DFT results

Task: estimate the r2SCAN+rVV10 result for KAcS$_2$ in R$\bar{3}$m.
Answer: mass density 4.47 g/cm^3, energy relative to competing phases -77 meV per atom and E$_{coh}$ 4.92 eV atom⁻¹